Simulation summary

formula, symmetry, case, functional, remark, surface energy [J m-2]
Ti₄C₃N(011̄8) surface, R3̄m, -, DFT-r2SCAN, -, 1.7
K2AgAu, Cmcm, (010) surface, DFT-r2SCAN, -, 0.3
Cd3Se2S, Cc, (101) surface, r2SCAN+rVV10, -, 0.5
HoIn₃(211) surface, Pm3̄m, -, DFT-r2SCAN, -, 0.8
AlSiCN(112̄0) surface, P3m1, -, r2SCAN+rVV10, -, 2.9
MgFeCo(110) surface, Imma, -, DFT-r2SCAN, -, 1.8
Zn₂GeSiN₄(010) surface, Pmn2₁, -, DFT-r2SCAN, -, 1.3
Ba₃Sr₃Bi₂N₂(112̄0) surface, P6₃/mmc, -, r2SCAN+rVV10, -, 0.7
TlSeS(121̄) surface, C2, -, r2SCAN+rVV10, perhaps lowered by a distortion, 0.4
Cu₂C₆N₅H₄Br(001) surface, Cc, -, r2SCAN+rVV10, -, 0.4
Ta₃Nb₃Sn₂(112̄0) surface, R32, -, DFT-r2SCAN, -, 2.1
GdIrSi₃(101) surface, I4mm, -, DFT-r2SCAN, -, 1.4
Hf2B3, Cmcm, (010) surface, DFT-r2SCAN, -, 2.2
Ti₃Ni₄Al₂(101̄0) surface, P3̄m1, no spin, DFT-r2SCAN, -, 2.2
Bi₂Ge₂S₅(101) surface, Pnma, -, r2SCAN+rVV10, -, 0.4
La2GdSi2, P4/mbm, (310) surface, DFT-r2SCAN, -, 1.1